DFT results

hexagonal SnO2 in No. 180, at 6 GPa
functional: PBE0@PBE
computed bandgap: 4.08 eV
expt.: SnO2 (tetragonal, P42/mnm) at ambient pressure: band gap = 3.6 eV

monoclinic HfSiO4 in No. 5, at 4 GPa
functional: PBEsol
computed bandgap: 4.98 eV
expt.: HfSiO4 (amorphous) at ambient pressure: band gap = 6.0 eV

hexagonal In2GaAlO6 in No. 187, +1% biaxial strain in the (0001) plane
functional: PBEsol
average high-frequency dielectric constant: 4.438

monoclinic Li2HfMoO6 in No. 5
functional: PBE
remark: without LO-TO splitting
ω_max(Γ): 737 cm^-1

tetragonal Zn3SeTe2 in No. 119
functional: MACE-MPA-0 (machine-learned potential)
bulk elastic modulus: 48 GPa

orthorhombic CoPt2Ni in No. 65, -0.75% biaxial strain in the (100) plane
functional: PBEsol
remark: not the ground state
D(E) averaged from about 0.4 eV below to about 0.4 eV above EF: 1.541 states/eV per atom
highest spin magnetic moment among all atomic sites: 1.798 μ_B
strain energy per atom: 2.021 meV per atom
mean in-plane stress σ∥ (positive = tensile): -3.281 GPa

monoclinic SnGe3Si2N8 in No. 6, +1.6% uniaxial strain along [100]
functional: PBE+D3(BJ)
remark: doubtful
mh* (harmonic average over directions): 1.798 mₑ

SnZrO3 in Pm-3m
functional: LAK
polycrystalline shear modulus in the Voigt-Reuss-Hill approximation: 77.33 GPa
Young's modulus (Voigt–Reuss–Hill average): 199.8 GPa
c11: 300.3 GPa
c12: 90.27 GPa
c44: 62.89 GPa